First-principles data

crystal & symmetry & case & functional & remark & result \\
\hline
ferroelectric orthorhombic HfO2 & - & N–Si defect pair (N_O–Si_Hf), charge +3, at a 3-fold site of O, C1 symmetry, local vibrational mode: the 2nd highest of 2 & RPBE at r2SCAN's lattice & its lab check passed, but had no case like this & harmonic frequency 819 cm⁻¹ \\
an extra Zn atom in amorphous Y2O3 & - & charge 0, mean over cells' lowest sites & r²SCAN & this method missed its lab check; a learned potential made the glass & separation of the zinc atom from its closest neighbor 2.02 Å \\
the aqueous cleavage of the Si-O bond of Si(OH)3-OSi(OH)F2 (a cluster model of SiO2) by water (helped by H3PO4) & - & 3 further explicit waters, etchant at 1 mol/L, associative path & ωB97M-V/C-PCM//B3LYP-D4 & this method missed its lab check; the change with temperature is unreliable & log10 of the Eyring rate constant per bond (s⁻¹) at 80 °C and 1 M etchant -0.2; log10 of the Eyring rate constant per bond (s⁻¹) at 160 °C and 1 M etchant -0.2 \\
amorphous mixed oxide of indium, gallium and zinc in the atomic proportions 3:1:2 & - & O atom (bonded to 2 In and 2 Zn; to 3 In and 1 Zn without the defect; 2.53 Å from the defect) at an O vacancy with one H 3.3 Å away (charge -1; as H on metal; the missing O was bonded to 3 In and 1 Zn; the metals nearest to the vacant site are In at 1.7 Å, In at 2.1 Å, In at 2.5 Å, In at 2.7 Å and Zn at 3.7 Å) & r²SCAN & not checked against measurements; a learned potential made the glass; it may ionize in a larger cell; metals trap two of the electrons, and in HSE06 such forms are almost never as stable as charge +1; without the cell's charged background, about 0.2 eV higher per unit of positive charge; with the core hole its sign may differ & ΔEB(O 1s, initial state) with respect to the pristine-film O average -0.55 eV; initial-state O 1s core-level shift (CLS) from the same atom's binding energy in the pristine structure -0.01 eV \\
Ti3SiC2 & P6_3/mmc & interstitial H diffusion, rate-limiting transition state for 3D diffusion, H adjacent to 1 C & r²SCAN & rough, from a coarse k-mesh & relaxation volume ΔV_rel 3.0 Å3 \\
a-SiO2 between two TaN(001) contacts (4.0 extra O/nm²) & - & O atom (bonded to 1 Si at 1.64 Å and 1 Ta at 1.91 Å with an angle of 134°; 2.5 Å from the defect's centre; 2.0 Å into the amorphous SiO2 from the electrode's outer plane) at an O vacancy (3.9 Å into the amorphous SiO2 from the electrode's outer plane) in a stack & PBEsol ΔSCF on r2SCAN geometries & atoms' shifts narrowly missed their lab check; one small model of the interface & O 1s core-level shift relative to the same atom in the defect-free structure 0.13 eV; contribution of initial-state effects to the oxygen 1s XPS shift compared with the same atom without the defect 0.26 eV; core-hole screening contribution to the O 1s shift with respect to the same atom in the absence of the defect -0.13 eV \\
a Si dangling bond (backed by three O) near the interface of SiO2 on Si(001) & - & 3.1 Å into the amorphous SiO2 from interface 1, total charge 0, reaction: Si-F + H2O → Si-OH + HF & RPBE & one path at one site in one model; not checked against measurements & energy barrier from the initial state to the transition state 1.57 eV; reverse energy barrier 1.20 eV; energy change of the reaction (products minus reactants) 0.37 eV \\
La2Si2O7 in the amorphous state & - & reaction La-O + CH3OH → La-OCH3 + H-O of one molecule with one La-O bond, at one 2.16 Å bond selected for low transition-state and product energies, attacked La coordinated by 6 O, leaving O by 3 La, La–O–La angles of 127° and 138° to the breaking bond & r2SCAN+rVV10 & this method missed its lab check on reaction energies; a learned potential made the glass; other bonds change too; the search is unsure in glasses with a metal; the attacked bond doesn't fully break & energy of the product minus that of the free molecule plus the empty glass -1.16 eV \\
O adsorbed at 1.6 per nm² on H-terminated Ge(111) (one H on each top Ge) & - & 1.25 nm² surface cell & r2SCAN+rVV10 & this method missed its lab check on level shifts & Ev of the slab's upper half relative to E_vac -4.66 eV; local LUMO energy in the slab's upper half (vacuum level as zero) -3.89 eV \\
the reaction AlH(CH3)2* → AlH(CH3)* + CH3* on Al-terminated θ-CuAl2(001) precovered with 2.2 hfac per nm² & - & 1.83 nm² cell, hfac: hexafluoroacetylacetonate & RPBE//rev-vdW-DF2 & this method puts whole depositions too far uphill; the layer rearranges into a lower form than its reference; the surface itself rearranges; the search may have missed a lower arrangement of the layer & ΔEr (each adsorbed species calculated separately) -0.48 eV \\
near-interface As dangling bond back-bonded to one Al, one Ga and one In in Al2O3/As-terminated In0.5Ga0.5As(001) & - & 1.1 Å into the In0.5Ga0.5As from interface 1, the upper As-terminated (001) face of In0.5Ga0.5As against Al2O3, total charge 0, reaction: As-H + H2O → As-OH + H2 & r²SCAN & one path at one site in one model; an end point may not be fully relaxed; may include a change elsewhere in the stack; the path dips below its end; not checked against measurements & energy change of the reaction (products minus reactants) 1.18 eV \\
Ru(PF3)5* → Ru(PF3)4* + PF3* on Ru(0001) precovered with 7.5 H atoms/nm² & - & surface cell area 1.59 nm² & rev-vdW-DF2 & this method missed its lab check on clean surfaces' barriers; the barrier may be too high, as the path starts above the reactants' lowest state; no saddle was found on the path & top of the proposed energy profile, referenced to the adsorbed reactant 1.15 eV; E_max(proposed path) − E(gas-phase reactant) 0.57 eV \\
TaN & P-6m2 & interstitial P atom, kick-out geometry (lowest energy), P in the N site with the ejected N nearby, neighbours of P: 1 N, 6 Ta, host N moved off lattice positions, P2(g) reference & RPBE on rescaled r2SCAN geometries & not checked against measurements; the small cell strains the interstitial, raising its energy & solution energy without ZPE correction 6.03 eV; ZPE-corrected solution energy (ZPE from r2SCAN) 6.09 eV \\
theta-Al2O3 & - & oxygen divacancy (v_O–v_O), charge -1, spin 1/2, on the O site with 3 Al at a mean 1.83 Å and the O site with 3 Al at a mean 1.79 Å, about C1 symmetry, nucleus: Al with 3 O at 1.81 to 1.91 Å, 2.93 Å from the atom with the most spin & HSE & the isotropic part lacks core polarization & smallest-magnitude principal value of the ²⁷Al hyperfine tensor 8.08 MHz; aluminum-27 A-tensor principal value ranked second by magnitude 10.4 MHz; ²⁷Al principal hyperfine constant Aii (largest in magnitude) 57.4 MHz \\
monoclinic ZrO2 & P21/c & Cl on O's site next to N on O's site, charge +1, spin 1/2, on the O site with 3 Zr at a mean 2.09 Å and the O site with 3 Zr at a mean 2.09 Å, about C1 symmetry, nucleus: Zr with 5 O at 2.04 to 2.24 Å, 1 N at 2.16 Å and 1 Cl at 2.63 Å, 2.16 Å from the atom with the most spin & HSE & this charge is never the stable one; the sign means little, as η is near 1 & e²qQ/h (⁹¹Zr) -37.3 MHz; η_EFG 0.91 \\
bare wurtzite ZnO(10-10) & - & ordered monolayer of the phosphonic acid C2H7O3P (R-PO(OH)2 → RPO3H* + H*, R = ethyl, H* on a surface anion) & r2SCAN+rVV10 on rev-vdW-DF2 geometries & this kind of calculation missed its lab check; at one density or more, a proton has passed between the heads, so the equation gives their average form; at one density or more, protons moved, so the layer isn't quite the equation's product & packing density with the lowest energy per molecule among 2.39, 2.98 and 3.98 2.39 molecules/nm² \\
the reaction Al(C2H5)Cl2* → Al(C2H5)Cl* + Cl* on Al/Cu-terminated η2-CuAl(001) (axes b < c < a) & - & - & r2SCAN+rVV10//rev-vdW-DF2 & this method puts whole depositions too far uphill & ΔEr (each adsorbed species calculated separately) 0.39 eV \\
gallium zinc oxide (amorphous, 5 Ga per 1 Zn) & - & O atom (bonded to 3 Ga at 1.83 to 2.07 Å), pristine, quenched model 5 & r²SCAN & such values missed their lab check; a learned potential made the glass & ¹⁷O quadrupolar coupling constant C_Q 5.63 MHz; quadrupolar asymmetry 0.49 \\
an SnS-type monolayer of SnGeSeTe (Ge and Se above, Sn and Te below) & - & uniform polarization reversal at fixed lattice & r2SCAN+rVV10 & not checked against measurements; the gap closes away from the polar form, so it's sensitive to the k-mesh & E_barrier (polarization switching) 340.57 meV per 4-atom cell \\
Hf0.5Zr0.5O2 (Pca2₁) & - & +1% biaxially strained (101) film, disorder represented by a single Hf16Zr16O64 SQS, concerted polarization flip via Pbcm as the oxygens pass between cations from one side of their plane to the other & r2SCAN+rVV10 & - & anion switching displacement relative to the cations (mean) 0.710 Å; Z* of an anion averaged over its travel -2.04 e \\
indium zinc oxide (amorphous, 2 In per 1 Zn) & - & H atom (of a hydroxyl; nearest O at 0.979 and 1.90 Å; its O has Zn at 1.96 Å (which has 4 O), In at 2.18 Å (6 O)) at interstitial H (charge +1; as a hydroxyl; nearest metals Zn at 2.4 Å, Zn at 2.5 Å, In at 2.6 Å, Zn at 2.6 Å and Zn at 3.0 Å) & LAK on r2SCAN geometries & such values missed their lab check, which had only other elements; a learned potential made the glass & ²H quadrupole coupling constant C_Q 0.251 MHz; quadrupolar asymmetry 0.04 \\
4H-SiC & P6_3mc & interstitial Cr atom, most stable configuration on the diffusion path & HSE & the supercell may bias an open shell's anisotropy; not checked against measurements & algebraically smallest eigenvalue of Pij, the elastic dipole tensor, in the +1 charge state with EF at the valence-band edge (positive if the crystal expands) 3.7 eV; intermediate principal value of the force dipole tensor (elastic dipole, positive for dilation of the crystal) in the +1 charge state, EF at the valence band top 15.1 eV; largest elastic dipole eigenvalue at charge +1, Fermi energy at the valence-band maximum (positive if the lattice expands) 15.1 eV \\
antipolar Pbca phase of Hf0.5Zr0.5O2 with Ca substituted on 6.25% of the cation sites and 3.12% of the O sites vacant for charge compensation & - & lattice-matched to the polar phase's (001) plane under -2% biaxial strain, own minimum-energy orientation, cation disorder from a single Hf15Zr15Ca2O62 SQS & r2SCAN+rVV10 & - & effective coordination number of Ca 5.8; average bond length of Ca 2.313 Å; effective coordination number of Hf 6.6; average bond length of Hf 2.122 Å; effective coordination number of Zr 6.6; average bond length of Zr 2.144 Å \\
Ge4Se3S & P-1 & Na-for-Ge substitution, ordered alloy, 2i site coordinated by 1 S and 2 Se, mean distance 2.53 Å & DD-RSH-CAM & this method missed its lab check & most positive stable charge 0.00 e; q_min (lowest stable charge state) -1 e \\
wurtzite GaN & P63mc & Mg on Ga's site next to Mg on Ga's site, charge -1, spin 1/2, about Cs symmetry, nucleus: N with 2 Ga at 1.93 Å and 2 Mg at 2.10 to 2.14 Å, with the most spin & r2SCAN on HSE06 geometries & in a test radical the isotropic part was over 25% off the all-electron value & isotropic part of the nitrogen-14 hyperfine tensor 31.5 MHz; nitrogen-14 anisotropic hyperfine parameter (A∥ − a)/2 26.1 MHz \\
reaction Rh(C2H4)2(acac)* → Rh(C2H4)2* + acac* on Rh(111) precovered with 1.3 acac per nm² & - & 1.57 nm² cell, acac: acetylacetonate & harmonic transition-state theory on optB88-vdW//rev-vdW-DF2 & the same calculation in rev-vdW-DF2 missed its lab check on clean surfaces' barriers; may be too fast, as any rise to the separated fragments isn't counted & log10(k1/s⁻¹), forward step, T = 200 °C 7.5; log10(k1/s⁻¹), forward step, T = 300 °C 8.5; log10(k1/s⁻¹), forward step, T = 400 °C 9.2 \\
bare W(110) & - & ordered monolayer of the thiol C11H25NS (R-SH → RS* + ½ H2, R = 11-aminoundecyl), 4.72 molecules per nm², 1 per cell & r2SCAN+rVV10 on rev-vdW-DF2 geometries & not checked against measurements & grafting energy per molecule from the vapour onto the ungrafted surface (favourable when negative) -3.49 eV; φ (uncoated substrate) 5.02 eV \\
LiF & Fm-3m & (211) surface, 15.5 Å thick slab, relaxed (1×1) surface cell, cleaved between planes 0.81 Å apart, both surfaces terminated by Li and F, Li atom 1.32 Å below the topmost atom & r²SCAN & the clean faces are a reconstruction, which may need heat to form & vertical shift from the bulk lattice site (positive towards the vacuum) -0.09 Å; lateral atomic relaxation from the bulk-truncated position 0.10 Å; QTAIM atomic charge 0.91 e; nearest Li–F separation 1.882 Å \\
HCl adsorbed on Si-terminated Mo3Si(110) precovered with 11.8 O per nm² & - & surface cell area 1.35 nm² & rev-vdW-DF2 & this method missed its lab check on clean surfaces; the surface itself rearranges; an adsorbed state may be short-lived; the layer has a lower arrangement that the search missed & surface binding energy of the adsorbate, Eb (negative if bound) -0.37 eV; weakening of adsorption relative to the clean surface (positive if weaker) -0.08 eV \\
the reaction PtF6* + Si* → PtF5* + SiF* on Pt(111) & - & - & r2SCAN+rVV10//rev-vdW-DF2 & the same calculation in rev-vdW-DF2 missed its lab check; the saddle is only one stage's, and another may be higher; a lower minimum lies just before the saddle; DFT didn't follow the whole path & activation barrier from reactants adsorbed at infinite separation 0.02 eV \\
monoclinic HfO2(001) on amorphous SiO2 & - & Hf atom (bonded to 6 O at 1.97 to 2.19 Å; 2.4 Å from the defect's centre; 1.2 Å into the monoclinic HfO2 from the interface) at an O vacancy (charge +2; 0.8 Å into the monoclinic HfO2 from the interface) in a stack & HSE06 ΔSCF & atoms' shifts narrowly missed their lab check; one small model of the interface; the frozen core made Hf's shifts 21% too large in test molecules & Hf 4f core-level shift relative to the same atom in the defect-free structure 0.99 eV \\
short-circuited MoN/wz-Al0.86Sc0.14N/MoN heterostructure (N-terminated electrodes, all layers (0001)-oriented) & - & t = 8 cation planes, ordered alloy with the scarcer cation in zigzag chains, MoN (NiAs structure) with in-plane lattice set to the film's, abrupt interfaces, single ferroelectric domain, plane index counted from the interface P is directed away from & r2SCAN+rVV10 & not checked against measurements; an electrode reconstructed & mean cation Bader charge q_Bader in cation plane 7 2.32 e; mean cation Bader charge q_Bader in cation plane 8 2.34 e \\